Computed values

compound	system	method	remark	effective vibrational quantum ħΩ at charge +1 along the generalized coordinate Q between charge states +1 and 0 [meV]	lattice relaxation energy in charge state 0, starting from the relaxed structure of charge state +1 [eV]	Huang–Rhys factor S for relaxation in charge state 0 from the geometry of charge state +1	effective vibrational quantum ħΩ at charge 0 along the generalized coordinate Q between charge states +1 and 0 [meV]	spectral width of the emission at T = 0 K (e⁻ capture, initial q = +1) [eV]
rutile germanium dioxide	Pt-for-Ge substitution, spin magnetic moments of 1 and 0 μB in charge states +1 and 0, respectively	r²SCAN	such values missed their lab check	58	0.60	7.8	66	0.53